PBE0-D3(BJ)/SMD//B3LYP-D4 with no outer waters predicts that the aqueous conversion of [Co(C6H5O2)(H2O)4]⁺ (octahedral, quartet, ligand bound by 1 phenolic O and 1 phenolic OH, protonated at coordinated phenolic O) to [Co(C6H5O2)(H2O)5]⁺ (octahedral, quartet, ligand bound by 1 phenolic O, protonated at phenolic O) (balanced by liquid water; ligand, in any protonation state: catecholate) (remark: not checked against measurements) has a ΔG°(25 °C) of 3.8 kJ mol⁻¹. PBE0-D3(BJ)//ωB97X-D3(BJ) predicts that the gas-phase dissociative ionization e⁻ + SiH2(thf) → SiH2⁺ + THF + 2 e⁻ (thf: tetrahydrofuran) (remark: not checked against measurements) has a thermochemical threshold Eth(0 K) of 9.92 eV.